Calculated properties

Task: estimate the HSE06 result for Mn on Zn's site in wurtzite ZnO (P63mc) (charge +1, spin 2, about Cs symmetry, nucleus: Zn with 4 O at 1.95 to 2.00 Å, 3.28 Å from the atom with the most spin) (remark: the isotropic part lacks core polarization).
Answer: ⁶⁷Zn Fermi contact parameter a 1.20 MHz and ⁶⁷Zn anisotropic hyperfine constant b (A∥ = a + 2b) 0.18 MHz